The (110) surface of tetragonal Pt5 Rh4 Zn1 (P4/mmm, No. 123) (d_slab = 7.7 Å) was studied in DFT (LDA) (remark: doubtful: it includes the strain energy of another functional's geometry), where its surface energy equals 2.6 J/m2.
Within DFT (r2SCAN), cubic Ga1 Se4 Ta4 Te4 (F-43m, No. 216) is found to have a density of states within about 0.4 eV of the Fermi level of 0.588 states/eV per atom.
Zn substituting for Pd in tetragonal Cu9 Pd2 Rh1 (P4/mmm, No. 123) (substituted fraction x = 1/8) was studied in DFT-PBEsol, where its substitution energy equals -0.2 eV.
Within DFT-PBEsol, the (010) surface of monoclinic Cu2 O4 Si1 Zn1 (C2/m, No. 12) (d_slab = 7.0 Å) is found to have an electron affinity of 4.0 eV.
Within HSEsol, the (100) surface of monoclinic Ca1 F6 Mn1 (C2/m, No. 12) (d_slab = 3.9 Å) (remark: doubtful: it includes the strain energy of another functional's geometry) is found to have a surface energy of 0.4 J/m2.
In substituting for Sn (site 1 of 2) in Ba4Sn3O10 (I4/mmm) (1 in 6) was studied in optPBE-vdW, where its net spin moment of the cell equals 0.999 μB and its largest spin moment on one atom equals 0.096 μB.
Within DFT-PBEsol, tetragonal Nb3 Ti4 (I4/mmm, No. 139) is found to have a density of states within about 0.2 eV of the Fermi level of 1.765 states/eV per atom, a shear modulus (Hill average) of 26.71 GPa, a Young's modulus (Hill average) of 75.19 GPa, an elastic constant C11 of 196.2 GPa, an elastic constant C12 of 101.4 GPa and an elastic constant C13 of 114.2 GPa.
Pt substituting for Ge in tetragonal Ge1 S2 (P42/nmc, No. 137) (substituted fraction x = 1/8) was studied in MVS, where its reflectance at 589 nm equals 19.83 %, its refractive index at 589 nm equals 2.552, its extinction coefficient at 589 nm equals 0.340 and its refractive index at 193 nm equals 2.722.
Ir substituting for Fe (next to 2 Fe and 6 Si) in trigonal Fe2 Si1 (P-3m1, No. 164) (substituted fraction x = 1/24) was studied in hybrid DFT (HSE06), where its density of states within about 0.4 eV of the Fermi level equals 0.369 states/eV per atom, its spin polarisation near the Fermi level equals -24.83 %, its net spin moment of the cell equals 51.2 μB and its largest spin moment on one atom equals 3.021 μB.
Within DFT (r2SCAN), the (001) surface of orthorhombic Br1 Mn1 Sb1 Se2 (Pnma, No. 62) (d_slab = 12.7 Å) (remark: not the ground state) is found to have an electron affinity of 4.3 eV.
Within hybrid DFT (HSE06), the (11-20) surface of Mg4IrPtAl2 (P-6m2) (10.8 Å film) (remark: doubtful: it includes the strain energy of another functional's geometry) is found to have a surface energy of 1.4 J/m2.
Ti3NbSi2 (Fmm2) was studied in hybrid DFT (HSE06) (remark: doubtful: it includes the strain energy of another functional's geometry), where its formation energy equals -0.8 eV/atom.
Within HISS, rhombohedral Ga1 Pd2 Sr1 (R-3m, No. 166) is found to have a density of states within about 0.4 eV of the Fermi level of 0.329 states/eV per atom.
The (100) surface of tetragonal Al4 Ga1 N5 (I-4, No. 82) (d_slab = 13.9 Å) was studied in DFT (LDA), where its ionization potential equals 5.9 eV.
Y7Ga3N2 (P2/m) was studied in r²SCAN+SOC, where its density of states within about 0.4 eV of the Fermi level equals 0.387 states/eV per atom.
Within hybrid DFT (HSE06), the (100) surface of orthorhombic Ag3 Au1 La3 (Imm2, No. 44) (d_slab = 5.6 Å) is found to have a work function of 3.2 eV.
Within MS-PBEl, SrPt3Ga2 (P6/mmm) (remark: doubtful) is found to have a density of states within about 0.4 eV of the Fermi level of 0.237 states/eV per atom.
Within DFT-PBEsol, a neutral P-on-As antisite in a sheet of As1 P5 (periodic cell with 30 atoms) (remark: doubtful) is found to have an ionization potential of 4.9 eV.
Pb substituting for Mg in tetragonal Ba2 Mg1 Sr1 (P4/mmm, No. 123) (substituted fraction x = 1/8) was studied in optPBE-vdW (remark: doubtful: it includes the strain energy of another functional's geometry), where its substitution energy equals -1.2 eV.
Within DFT-PBEsol, a neutral vacancy on the Ti sublattice in tetragonal Ge1 Si1 Ti4 (P4/mcc, No. 124) (24-atom simulation cell, with respect to the elemental phases) is found to have a formation energy of 3.9 eV.
Within hybrid DFT (HSE06), the (001) surface of Ni5Cu4 (I4/mmm) (3.5 Å film) is found to have a calculated band gap of 0.0 eV.
Within DFT (r2SCAN), Sr3PbBa2B2N6 (I4mm) (remark: doubtful) is found to have a hole mass (harmonic mean over directions) of 0.714 m_e.
Within OFR2, a neutral B interstitial in tetragonal Mg2 Pt9 Ru1 (P4/mmm, No. 123) (24-atom simulation cell, with respect to the elemental phases) (remark: doubtful: it includes the strain energy of another functional's geometry) is found to have a formation energy of 0.1 eV.
Within hybrid DFT (HSE06), a neutral Ga-on-C antisite in TiMo2GaC2 (P63/mmc) (48-atom cell) is found to have a density of states within about 0.4 eV of the Fermi level of 0.316 states/eV per atom.
The (100) surface of monoclinic Ag1 F6 Fe1 K1 (C2, No. 5) (d_slab = 8.8 Å) was studied in HSE12, where its calculated band gap equals 2.9 eV.
Within DFT (LDA), MnNi4Si4Ge2 (C2) (remark: doubtful: it includes the strain energy of another functional's geometry) is found to have a formation energy of -0.2 eV/atom.
The (100) surface of tetragonal Al1 Ga2 Ta1 (I4/mmm, No. 139) (d_slab = 3.8 Å) was studied in DFT (r2SCAN), where its mean distance to the nearest neighbour equals 2.671 Å, its distance between the film's outermost nuclei equals 2.001 Å and its shortest distance between two atoms equals 2.638 Å.
Within mBEEF, P substituting for O (2-fold site) in α-V2O5 (Pmmn, No. 59) (5% P-doped) is found to have a net spin moment of the cell of 3 μB and a largest spin moment on one atom of 0.727 μB.
Within MACE-MPA-0 (machine-learned potential), Zn substituting for Pt in tetragonal Al2 Cu1 Pt1 Ru2 (P4/mmm, No. 123) (substituted fraction x = 1/4) is found to have a substitution energy of 1.4 eV.
Se substituting for Te (site 3 of 3) in monoclinic Te3 Zr1 (P21/m, No. 11) (substituted fraction x = 1/24) was studied in DFT (r2SCAN) (remark: doubtful: it includes the strain energy of another functional's geometry), where its substitution energy equals -0.3 eV.
Within hybrid DFT (HSE06), a (0001)-oriented slab of Al1 Fe2 (thickness ≈ 10 Å, indexed as {111} in the underlying cubic cell, Co substituted for the outermost Fe) is found to have a magnetic moment of 1.6 μB/atom.
Within DFT-PBEsol, S substituting for As (site 1 of 2) in monoclinic Al7 As2 In1 P6 (Cm, No. 8) (substituted fraction x = 1/4) (remark: doubtful) is found to have a net spin moment of the cell of 0.198 μB and a largest spin moment on one atom of 0.006 μB.